Computed values

Formula, Symmetry, Functional, Result
Sr₂MgAu₂, Immm, r2SCAN, Au 5d orbital occupancy per atom 9.9; centre of gravity of the occupied Au 5d states with respect to the Fermi energy -4.72 eV
CeGdO₂Te, I4mm, r2SCAN, Gd 4f orbital occupancy per atom 7.1; centroid of the occupied Gd 4f PDOS (E_VBM = 0) -5.70 eV; O 2p orbital occupancy per atom 4.7; centroid of the occupied O 2p PDOS (E_VBM = 0) -4.94 eV; Te 5s orbital occupancy per atom 1.7; centroid of the occupied Te 5s PDOS (E_VBM = 0) -11.43 eV
La₈Zn₂In, C2/m, r2SCAN, La 5d orbital occupancy per atom 2.4; centre of gravity of the occupied La 5d states with respect to the Fermi energy -1.09 eV; La 4f orbital occupancy per atom 0.1; centre of gravity of the occupied La 4f states with respect to the Fermi energy -0.74 eV; Zn 3d orbital occupancy per atom 9.9; centre of gravity of the occupied Zn 3d states with respect to the Fermi energy -7.16 eV
SrMoMnP2, I-4m2, r2SCAN, Mo 4d orbital occupancy per atom 5.6; centre of gravity of the occupied Mo 4d states with respect to the Fermi energy -2.67 eV; Mn 3d orbital occupancy per atom 5.7; centre of gravity of the occupied Mn 3d states with respect to the Fermi energy -2.84 eV; P 3p orbital occupancy per atom 4.0; centre of gravity of the occupied P 3p states with respect to the Fermi energy -3.95 eV